Calculated properties

- Ga2Se3 (space group I41md), +2.4% biaxial strain in the (001) plane: r2SCAN static dielectric constant 8.0
- CsKAuP (space group P21/m): PBEsol (remark: doubtful) static dielectric constant 13.8
- scheelite-type SrMoO4 (space group I41/a), biaxially strained by +3% in the (100) plane: r2SCAN static dielectric constant 9.7; vs experiment: unstrained SrMoO4 (I41/a): static permittivity = 9.49 (ceramic, microwave frequency)
- MgCu2SiS2Se2 (space group Fmm2): r2SCAN static dielectric constant 8.8
- SrAl2S4 (space group I422): PBEsol static dielectric constant 9.4
- CuScCl4 (space group I-4): r²SCAN+D3(BJ) static dielectric constant 5.3
- CaAs2O6 (space group P-31m): r2SCAN static dielectric constant 9.7
- SrCdOTe (space group P63mc), in the SrZnOTe lattice: r2SCAN static dielectric constant 10.1
- Ca2TaNbO7 (space group Cm): PBEsol static dielectric constant 10.4
- CdZn2Se3 (space group Imm2): r2SCAN static dielectric constant 9.8
- Ca3Ga2O6 (space group I4/mmm), at 6 GPa: PBEsol static dielectric constant 36.4
- LaTi2TaO8 (space group I-4m2): PBEsol static dielectric constant 20.9
- ordered ZnSe0.6S0.2Te0.2 (space group Cm): r2SCAN static dielectric constant 9.7
- Sr2ZnO2Br2 (space group C2/m), biaxially strained by +1% in the (100) plane: r2SCAN static dielectric constant 11.3
- AgSnGaF6 (space group P3), biaxially strained by -1.5% in the (0001) plane: r2SCAN static dielectric constant 27.5
- NaLi2O3 (space group R32): r2SCAN static dielectric constant 18.8
- hexagonal La2O3 (space group P-3m1), under uniaxial strain of +1.5% in the [11-20] direction: r2SCAN static dielectric constant 26.5; vs experiment: unstrained La2O3 (P-3m1): static permittivity = 30 (approximate)
- tetragonal YNbO4 (space group I41/a), +2.4% biaxial strain in the (001) plane, other dimensions held: PBEsol static dielectric constant 19.8
- Ca2SiS4 (space group Ama2): PBEsol static dielectric constant 12.1
- AgCd2AlTe4 (space group I-42m): r2SCAN static dielectric constant 10.3
- LiK2BiI6 (space group R3): PBEsol static dielectric constant 15.9
- RbKNa4H6 (space group C2/m): PBEsol static dielectric constant 11.9
- delafossite AgAlO2 (space group R-3m): r2SCAN static dielectric constant 10.0
- YCuSnSe2S (space group Cc), +2.4% biaxial strain in (100), no Poisson relaxation: PBEsol (remark: doubtful) static dielectric constant 32.2
- cotunnite HfO2, under uniaxial strain of -3% in the [010] direction: r2SCAN static dielectric constant 25.2; vs experiment: unstrained HfO2 (phase not stated): static permittivity = 21 (approximate value)
- Sr2CdO3 (space group I4/mmm), at p = 8 GPa: PBEsol (remark: doubtful) static dielectric constant 24.3
- zinc-blende BeSe, at p = 10 GPa: PBEsol static dielectric constant 7.4
- ScZnAsO (space group P4/nmm): PBEsol (remark: doubtful) static dielectric constant 50.3
- Na3HF2 (space group Immm), under uniaxial strain of -0.8% in the [001] direction: PBEsol static dielectric constant 6.3
- MgInAlTe4 (space group I-4), under uniaxial strain of +1% in the [100] direction: r2SCAN static dielectric constant 9.4
- LiGaTe2 (space group P-4m2): PBEsol (remark: doubtful) static dielectric constant 10.6
- BaCaZnSe3 (space group Cmcm): PBEsol static dielectric constant 13.4